Simulation summary

- monoclinic MoO$_{2}$(010)/β-TeO$_{3}$(0001): r2SCAN+rVV10 (remark: this method failed a lab check: work of separation) interface separation energy 4.10 J/m^2
- cubic AlP(100)/tetragonal Ga$_{2}$AsP(001) [zincblende (100)] interface, fit 4: HSE06 (remark: not checked against measurements) band offset VBM(film) − VBM(substrate) -0.94 eV, band offset CBM(film) − CBM(substrate) -0.45 eV
- hexagonal Zn(0001)/orthorhombic InSbS$_{3}$(001): r2SCAN+rVV10 shortest interfacial contact distance 2.56 Å, potential step due to the interface dipole -0.17 eV
- Fm-3m YP(100) on I-42d AgInTe2(001): r2SCAN+rVV10 with HSE06 band edges (remark: this method failed a lab check: a barrier's change between two metals on one substrate) n-type SBH 0.57 eV, p-type SBH 0.23 eV
- cubic InP(100)/orthorhombic Sr$_{2}$In$_{2}$O$_{5}$(100): r2SCAN+rVV10 shortest interfacial contact distance 2.02 Å, potential step due to the interface dipole 0.08 eV
- P-3m1 Ag2F(01-11) on P-3m1 MgBr2(0001): r2SCAN+rVV10 shortest interfacial contact distance 3.07 Å, potential step due to the interface dipole 0.73 eV
- Pm-3m TbHg(110) on P3121 Te(10-10): r2SCAN+rVV10 (remark: this method failed a lab check: work of separation) interface separation energy 1.93 J/m^2
- junction between BaTiO$_{3}$ and PbHfO$_{3}$, (001) orientation, at the in-plane lattice constant of BaTiO$_{3}$: a dielectric-dependent hybrid with spin–orbit coupling (remark: this method failed a lab check: barrier for electrons) band offset CBM(second layer) − CBM(first layer) 0.330 eV
- NbSb on an a-HfO$_{2}$ substrate: r2SCAN (remark: a learned potential made the glass) vacuum work function of the electrode cleaved from the insulator 4.401 eV, work of adhesion W$_{ad}$ for rigid separation 0.542 J/m^2
- HfGa$_{3}$ on top of AlGaN$_{2}$(10$\bar{1}$0): r2SCAN with HSE06 band edges (remark: this method failed its lab check) n-type SBH 1.26 eV, p-type SBH 2.92 eV
- AuGa$_{2}$ on top of BP(110): r2SCAN interfacial energy per unit area (γ$_{int}$) 1.44 J/m^2
- monoclinic InGa$_{3}$N$_{4}$(010) [wurtzite (11-20)]/orthorhombic Ag$_{2}$SO$_{4}$(001) interface: r2SCAN+rVV10 with HSE06 band edges band offset VBM(film) − VBM(substrate) 1.00 eV, band offset CBM(film) − CBM(substrate) 0.02 eV
- VP on top of AlGaN$_{2}$(10$\bar{1}$0): r2SCAN interfacial energy per unit area (γ$_{int}$) 2.20 J/m^2
- CsCl-type HoMg(110)/trigonal Ge$_{2}$Sb$_{2}$Te$_{5}$(0001): r2SCAN+rVV10 (remark: this method failed a lab check: work of separation) interface separation energy 1.69 J/m^2
- TiN(001) on C(110) (diamond structure): r2SCAN+rVV10 vertical distance across the interface 2.14 Å
- P-3m1 HfTe2(0001) on Fm-3m GeTe(110): r2SCAN+rVV10 shortest interfacial contact distance 3.56 Å, potential step due to the interface dipole 0.23 eV